DFT results

Mg4RhNiAuAg in R3m (1 + 1 superlattice) was studied in PBEsol, where its ΔE_f equals -0.33 eV/atom. Within PBEsol, tetragonal Sn2Co4MnTi in #123 (1/1 superlattice) is found to have a ΔE_f of -0.26 eV/atom. Within LDA, BaSrSb4 in P-1 (2 + 2 superlattice) (remark: doubtful: it includes the strain energy of another functional's geometry) is found to have a ΔE_f of -0.77 eV/atom. In experiments on AlCr2 (I4/mmm), the formation enthalpy is -32.7 kJ/mol (C11). C11b AlCr2 in #139 was studied in PBEsol, where its ΔE_f equals -0.12 eV/atom. TaNi3Al2 in P4/mmm was studied in PET-OMat-S (machine-learned potential), where its ΔE_f equals -0.51 eV/atom. monoclinic ordered NbZr0.5Ti0.5Si2 in #6 was studied in LDA (remark: doubtful: it includes the strain energy of another functional's geometry), where its ΔE_f equals -0.76 eV/atom. Within r²SCAN, tetragonal PtFe2Ta in #123 (remark: doubtful: it includes the strain energy of another functional's geometry) is found to have a ΔE_f of -0.20 eV/atom. Within HSE06, tetragonal USbSe in #129 (remark: doubtful: it includes the strain energy of another functional's geometry) is found to have a ΔE_f of -1.33 eV/atom.